First-principles data

a single W adatom on Cu(100) under 3% of biaxial compression by r²SCAN+rVV10 (remark: not checked against measurements; the adatom is metastable, as it's lower once it enters or rearranges the surface; functionals disagree on its spin) => hopping diffusion barrier in the easiest direction 0.603 eV, barrier for exchange with a surface atom 0.745 eV